Simulation summary

Mg2LiB in P-3m1, trigonal was studied in r2SCAN, where its E_form equals -0.07 eV atom⁻¹.

Within r2SCAN, La3SiBi2 in C2/m, monoclinic is found to have an E_form of -1.08 eV atom⁻¹.

Within PBE, HgAu2Cs2 in Ibam, orthorhombic is found to have an E_form of -0.28 eV atom⁻¹.

FeMnS2 in P-42c, tetragonal was studied in r2SCAN, where its E_form equals -0.81 eV atom⁻¹.

BiBa4Br5 in P2/m, monoclinic was studied in r2SCAN+rVV10, where its E_form equals -2.17 eV atom⁻¹.

Within r2SCAN, InTh3N in Pm-3m, cubic is found to have an E_form of -0.84 eV atom⁻¹.

Within r2SCAN+rVV10, ClOF in Cc, monoclinic is found to have an E_form of -0.36 eV atom⁻¹.

MnLi3H6 in P21/c, monoclinic was studied in r2SCAN, where its E_form equals -0.27 eV atom⁻¹.

Within PBE, full-Heusler VRu2Si is found to have an E_form of -0.55 eV atom⁻¹.

KC9 in R-3m, rhombohedral was studied in r2SCAN+rVV10, where its E_form equals -0.03 eV atom⁻¹.

Mn3OF5 in C2/m, monoclinic was studied in r2SCAN+U, where its E_form equals -2.75 eV atom⁻¹.

Within r2SCAN+rVV10, RhInO3 in Pnma, orthorhombic is found to have an E_form of -1.39 eV atom⁻¹.

Ga3Mn5 in P4/mmm, tetragonal was studied in r2SCAN, where its E_form equals -0.18 eV atom⁻¹.

Within r2SCAN, K3Au3BiSb in R3m is found to have an E_form of -0.50 eV atom⁻¹.

Within r2SCAN, Mn2AsSe in I41/amd, tetragonal is found to have an E_form of -0.59 eV atom⁻¹.

HgCuSeI in Pmma, orthorhombic was studied in HSE06+D3, where its E_form equals -0.27 eV atom⁻¹.

Within r2SCAN, Ca3Li4Si2N6 in P-1, triclinic is found to have an E_form of -1.15 eV atom⁻¹.

CrTlS2 in R3m, rhombohedral was studied in HSE06+D3, where its E_form equals -0.93 eV atom⁻¹.

YbLaO2 in R-3m, rhombohedral was studied in PBE, where its E_form equals -2.81 eV atom⁻¹.

LiB2 in P6/mmm, hexagonal was studied in r2SCAN, where its E_form equals -0.02 eV atom⁻¹.

Hg3Au2S4 in Ccce was studied in r2SCAN+rVV10, where its E_form equals -0.14 eV atom⁻¹.

Within r2SCAN, LaGa2Ge2 in I4/mmm (no spin) is found to have an E_form of -0.36 eV atom⁻¹.

CaLiAs in P-62m, hexagonal was studied in r2SCAN, where its E_form equals -1.23 eV atom⁻¹.

Within PBE, Al3Ta2C4 in P63/mmc, hexagonal is found to have an E_form of -0.25 eV atom⁻¹.